{"formula": "CO2", "sg": "I-42d", "xc": "LDA", "Hill shear modulus [GPa]": 130.9, "Hill-averaged Young's modulus [GPa]": 309.0, "stiffness matrix element C11 [GPa]": 327.8, "stiffness matrix element C12 [GPa]": -14.55, "stiffness matrix element C13 [GPa]": 139.0, "experimental value": "CO2 (solid, Pa-3): Young's modulus = 13.12 GPa (80 K)"}
{"formula": "Al2V3Mo2", "sg": "R-3m", "xc": "MACE-MPA-0 (machine-learned potential)", "Hill shear modulus [GPa]": 55.33, "Hill-averaged Young's modulus [GPa]": 150.8, "stiffness matrix element C11 [GPa]": 289.2, "stiffness matrix element C12 [GPa]": 127.5, "stiffness matrix element C13 [GPa]": 135.1, "stiffness matrix element C33 [GPa]": 276.8}
{"formula": "CrRuFe2P4", "sg": "Pm", "xc": "MACE-MPA-0 (machine-learned potential)", "Hill shear modulus [GPa]": 99.70, "Hill-averaged Young's modulus [GPa]": 253.6, "Poisson's ratio (Voigt–Reuss–Hill average)": 0.272, "longitudinal sound velocity vl (polycrystalline) [km/s]": 6.861, "transverse elastic wave velocity in the polycrystal [km/s]": 3.842, "Debye temperature derived from elastic moduli [K]": 557.0}
{"formula": "Fe8Mn3Pt2Ni3", "sg": "Amm2", "xc": "SevenNet-0 (machine-learned potential)", "remark": "doubtful: it relaxed to a cell whose proportions differ from the given one's by over 8%", "Hill shear modulus [GPa]": 65.43, "Hill-averaged Young's modulus [GPa]": 170.1, "Poisson's ratio (Voigt–Reuss–Hill average)": 0.300, "longitudinal sound velocity vl (polycrystalline) [km/s]": 4.694, "transverse elastic wave velocity in the polycrystal [km/s]": 2.510, "Debye temperature derived from elastic moduli [K]": 366.9}
{"formula": "NaBa2O6I", "sg": "Fm-3m", "xc": "LDA", "Hill shear modulus [GPa]": 64.97, "Hill-averaged Young's modulus [GPa]": 161.4, "stiffness matrix element C11 [GPa]": 200.3, "stiffness matrix element C12 [GPa]": 56.44, "stiffness matrix element C44 [GPa]": 60.71}
{"formula": "LuZnSn2", "sg": "P4/nmm", "xc": "PET-OMAD-S (machine-learned potential)", "Hill shear modulus [GPa]": 30.93, "Hill-averaged Young's modulus [GPa]": 81.38, "stiffness matrix element C11 [GPa]": 111.8, "stiffness matrix element C12 [GPa]": 67.01, "stiffness matrix element C13 [GPa]": 52.44, "stiffness matrix element C33 [GPa]": 98.83}
{"formula": "Ge6Si5C3", "sg": "Cm", "xc": "PET-OMAD-S (machine-learned potential)", "Hill shear modulus [GPa]": 62.86, "Hill-averaged Young's modulus [GPa]": 157.9, "Poisson's ratio (Voigt–Reuss–Hill average)": 0.256, "Vickers hardness HV from an empirical formula [GPa]": 9.492, "longitudinal sound velocity vl (polycrystalline) [km/s]": 6.596, "transverse elastic wave velocity in the polycrystal [km/s]": 3.777}
{"formula": "NiCo5Ge3", "sg": "P63/mcm", "xc": "PET-OMat-S (machine-learned potential)", "Hill shear modulus [GPa]": 45.88, "Hill-averaged Young's modulus [GPa]": 127.4, "stiffness matrix element C11 [GPa]": 283.7, "stiffness matrix element C12 [GPa]": 209.8, "stiffness matrix element C13 [GPa]": 104.2, "stiffness matrix element C33 [GPa]": 320.3}
{"formula": "NaLi2IrH6", "sg": "P-3m1", "xc": "LDA", "Hill shear modulus [GPa]": 15.58, "Hill-averaged Young's modulus [GPa]": 39.40, "stiffness matrix element C11 [GPa]": 68.03, "stiffness matrix element C12 [GPa]": 11.85, "stiffness matrix element C13 [GPa]": 0.77}
{"formula": "ordered Sr0.8Ca0.2O", "sg": "I4/m", "xc": "r2SCAN", "Hill shear modulus [GPa]": 63.19, "Hill-averaged Young's modulus [GPa]": 155.7, "stiffness matrix element C11 [GPa]": 187.7, "stiffness matrix element C12 [GPa]": 54.60, "stiffness matrix element C13 [GPa]": 49.36}
{"formula": "BaTiS3", "sg": "Pm-3m", "xc": "MACE-MPA-0 (machine-learned potential)", "Hill shear modulus [GPa]": 33.38, "Hill-averaged Young's modulus [GPa]": 85.69, "stiffness matrix element C11 [GPa]": 113.7, "stiffness matrix element C12 [GPa]": 42.02, "stiffness matrix element C44 [GPa]": 31.83, "Poisson's ratio (Voigt–Reuss–Hill average)": 0.283}
{"formula": "Heusler MnFe2Si", "xc": "PBEsol", "remark": "doubtful", "Hill shear modulus [GPa]": 78.51, "Hill-averaged Young's modulus [GPa]": 214.4, "Poisson's ratio (Voigt–Reuss–Hill average)": 0.365}
{"formula": "WAs", "sg": "Pnma", "xc": "CHGNet 0.3.0 (machine-learned potential)", "Hill shear modulus [GPa]": 24.97, "Hill-averaged Young's modulus [GPa]": 70.12, "Poisson's ratio (Voigt–Reuss–Hill average)": 0.404, "longitudinal sound velocity vl (polycrystalline) [km/s]": 3.466, "transverse elastic wave velocity in the polycrystal [km/s]": 1.392, "Debye temperature derived from elastic moduli [K]": 183.8}
{"formula": "C16H24I4CuN2", "sg": "C2", "xc": "rVV10", "Hill shear modulus [GPa]": 4.34, "Hill-averaged Young's modulus [GPa]": 11.45, "largest atomic spin magnetic moment [Bohr magnetons]": 0.320, "Poisson's ratio (Voigt–Reuss–Hill average)": 0.320}
{"formula": "PdCo7Ge4", "sg": "P-3m1", "xc": "MACE-MPA-0 (machine-learned potential)", "Hill shear modulus [GPa]": 46.29, "Hill-averaged Young's modulus [GPa]": 127.5, "stiffness matrix element C11 [GPa]": 278.3, "stiffness matrix element C12 [GPa]": 188.7, "stiffness matrix element C13 [GPa]": 115.4, "stiffness matrix element C33 [GPa]": 204.9}
{"formula": "Cs2KHS2O8", "sg": "C2/m", "xc": "PBEsol", "Hill shear modulus [GPa]": 9.20, "Hill-averaged Young's modulus [GPa]": 23.75, "Poisson's ratio (Voigt–Reuss–Hill average)": 0.291, "longitudinal sound velocity vl (polycrystalline) [km/s]": 2.987, "transverse elastic wave velocity in the polycrystal [km/s]": 1.622}
{"formula": "Pt2ZnPb2", "sg": "P-3m1", "case": "constrained to the Pt2ZnGa2 lattice", "xc": "PET-OMat-S (machine-learned potential)", "Hill shear modulus [GPa]": 31.67, "Hill-averaged Young's modulus [GPa]": 91.64, "stiffness matrix element C11 [GPa]": 305.1, "stiffness matrix element C12 [GPa]": 285.6, "stiffness matrix element C13 [GPa]": 240.8, "stiffness matrix element C33 [GPa]": 478.0}
{"formula": "ordered AgCl0.5I0.25Br0.25", "sg": "Ama2", "xc": "PET-MAD-S 1.6 (machine-learned potential)", "Hill shear modulus [GPa]": 3.70, "Hill-averaged Young's modulus [GPa]": 10.54, "maximum zone-centre phonon frequency ω_max of the modelled cell [cm⁻¹]": 211.8, "Poisson's ratio (Voigt–Reuss–Hill average)": 0.426, "longitudinal sound velocity vl (polycrystalline) [km/s]": 2.375, "transverse elastic wave velocity in the polycrystal [km/s]": 0.851}
{"formula": "In3Al3Sb4As2", "sg": "P3m1", "xc": "PET-OMat-S (machine-learned potential)", "Hill shear modulus [GPa]": 23.72, "Hill-averaged Young's modulus [GPa]": 60.57, "stiffness matrix element C11 [GPa]": 79.60, "stiffness matrix element C12 [GPa]": 29.33, "stiffness matrix element C13 [GPa]": 24.56, "stiffness matrix element C33 [GPa]": 90.98}
{"formula": "C6H8In2O4", "sg": "P-1", "xc": "rVV10", "Hill shear modulus [GPa]": 8.16, "Hill-averaged Young's modulus [GPa]": 22.19, "Poisson's ratio (Voigt–Reuss–Hill average)": 0.360}
{"formula": "MoSn4C5", "sg": "P3m1", "xc": "PET-OMat-S (machine-learned potential)", "Hill shear modulus [GPa]": 63.28, "Hill-averaged Young's modulus [GPa]": 163.8, "stiffness matrix element C11 [GPa]": 243.4, "stiffness matrix element C12 [GPa]": 86.19, "stiffness matrix element C13 [GPa]": 70.72, "stiffness matrix element C33 [GPa]": 249.6}
{"formula": "Sc2FeAl4Sn2", "sg": "I4/mmm", "xc": "SevenNet-l3i5 (machine-learned potential)", "Hill shear modulus [GPa]": 20.48, "Hill-averaged Young's modulus [GPa]": 57.01, "stiffness matrix element C11 [GPa]": 144.2, "stiffness matrix element C12 [GPa]": 63.94, "stiffness matrix element C13 [GPa]": 51.07, "stiffness matrix element C33 [GPa]": 172.7}
{"formula": "AlTe2", "sg": "P-1", "xc": "r²SCAN+D3(BJ)", "Hill shear modulus [GPa]": 11.24, "Hill-averaged Young's modulus [GPa]": 27.92, "Poisson's ratio (Voigt–Reuss–Hill average)": 0.242}
{"formula": "ordered Zn2SnS1.5Se1.5", "sg": "Cm", "xc": "PBEsol", "Hill shear modulus [GPa]": 12.07, "Hill-averaged Young's modulus [GPa]": 29.68, "Poisson's ratio (Voigt–Reuss–Hill average)": 0.230, "longitudinal sound velocity vl (polycrystalline) [km/s]": 2.820, "transverse elastic wave velocity in the polycrystal [km/s]": 1.671}
{"formula": "HfTa3C3Si", "sg": "R3m", "xc": "MACE-MPA-0 (machine-learned potential)", "Hill shear modulus [GPa]": 91.30, "Hill-averaged Young's modulus [GPa]": 241.1, "stiffness matrix element C11 [GPa]": 420.4, "stiffness matrix element C12 [GPa]": 152.8, "stiffness matrix element C13 [GPa]": 154.6, "stiffness matrix element C33 [GPa]": 285.0}
{"formula": "CoFe7", "sg": "Fm-3m", "xc": "EAM (force field)", "remark": "doubtful: the cell is unstable against strain in DFT", "Hill shear modulus [GPa]": 28.85, "Hill-averaged Young's modulus [GPa]": 79.96, "stiffness matrix element C11 [GPa]": 119.4, "stiffness matrix element C12 [GPa]": 115.5, "stiffness matrix element C44 [GPa]": 87.00, "Poisson's ratio (Voigt–Reuss–Hill average)": 0.386}
{"formula": "NiAgSn8", "sg": "C222", "xc": "PET-OMat-S (machine-learned potential)", "Hill shear modulus [GPa]": 12.30, "Hill-averaged Young's modulus [GPa]": 33.81, "Poisson's ratio (Voigt–Reuss–Hill average)": 0.374, "longitudinal sound velocity vl (polycrystalline) [km/s]": 2.875, "transverse elastic wave velocity in the polycrystal [km/s]": 1.291, "Debye temperature derived from elastic moduli [K]": 148.1}
{"formula": "ScNiGa5", "sg": "P4/mmm", "xc": "SevenNet-0 (machine-learned potential)", "Hill shear modulus [GPa]": 11.17, "Hill-averaged Young's modulus [GPa]": 31.86, "stiffness matrix element C11 [GPa]": 102.0, "stiffness matrix element C12 [GPa]": 53.29, "stiffness matrix element C13 [GPa]": 60.20, "stiffness matrix element C33 [GPa]": 96.61}
{"formula": "ZnIn2GeAs4", "sg": "I-42m", "case": "constrained to the ZnIn2SnAs4 lattice", "xc": "PBEsol", "Hill shear modulus [GPa]": 29.76, "Hill-averaged Young's modulus [GPa]": 73.75, "stiffness matrix element C11 [GPa]": 73.92, "stiffness matrix element C12 [GPa]": 32.83, "stiffness matrix element C13 [GPa]": 33.57, "stiffness matrix element C33 [GPa]": 76.35}
{"formula": "MgHg2ZnTe4", "sg": "P3m1", "xc": "PET-OMAD-S (machine-learned potential)", "Hill shear modulus [GPa]": 12.19, "Hill-averaged Young's modulus [GPa]": 33.21, "stiffness matrix element C11 [GPa]": 57.28, "stiffness matrix element C12 [GPa]": 35.67, "stiffness matrix element C13 [GPa]": 25.16, "stiffness matrix element C33 [GPa]": 74.16}
{"formula": "α-cristobalite GeO2", "sg": "P41212", "xc": "PBEsol", "Hill shear modulus [GPa]": 23.44, "Hill-averaged Young's modulus [GPa]": 49.27, "stiffness matrix element C11 [GPa]": 42.13, "stiffness matrix element C12 [GPa]": 1.92, "stiffness matrix element C13 [GPa]": 9.04, "experimental value": "GeO2 (amorphous, glass): Young's modulus = 43.3 GPa; GeO2 (amorphous, vitreous): shear modulus = 18.9 GPa (77 K)"}
{"formula": "Hf2TaGe2", "sg": "P4/mbm", "xc": "PET-OMat-S (machine-learned potential)", "Hill shear modulus [GPa]": 86.76, "Hill-averaged Young's modulus [GPa]": 219.1, "stiffness matrix element C11 [GPa]": 275.6, "stiffness matrix element C12 [GPa]": 105.8, "stiffness matrix element C13 [GPa]": 105.8, "stiffness matrix element C33 [GPa]": 210.9}